First-principles data

[r²SCAN+rVV10] Ge(110) with a single hydrogen atom chemisorbed on each first-layer germanium atom, etch step (*Ge)(*GeH)2GeF + HCl(g) → (*Ge)(*GeH)GeClF + *GeH2 (HCl breaking the Ge-Ge chain bond), supercell cross-section 1.36 nm²: Ge-Cl distance at the transition state (a bond that the reaction forms) = 2.58 Å, Ge-H distance at the transition state (a bond that the reaction forms) = 1.80 Å, Cl-H distance at the transition state (a bond that the reaction breaks) = 1.57 Å, Ge-Ge distance at the transition state (a bond that the reaction breaks) = 2.91 Å, lower bound on the transition state's imaginary frequency = 682 cm-1
[r²SCAN+rVV10] Si0.5Ge0.5(100)-(2×1), with one Cl on each dimer atom, etch step (*Ge)(*Si)(*SiCl)GeCl + HCl(g) → (*Ge)(*Si)GeCl2 + *SiHCl (HCl breaking the Ge-Si dimer bond), at the Ge that starts bonded to Cl at 2.16, Si at 2.41, Si at 2.47 and Ge at 2.44 Å, whose 2.47 Å bond breaks, 1.22 nm² cell (remark: one random arrangement of the alloy): Ge-Cl distance at the transition state (a bond that the reaction forms) = 2.61 Å, Si-H distance at the transition state (a bond that the reaction forms) = 1.88 Å, Cl-H distance at the transition state (a bond that the reaction breaks) = 1.48 Å, Ge-Si distance at the transition state (a bond that the reaction breaks) = 3.01 Å, lower bound on the transition state's imaginary frequency = 748 cm-1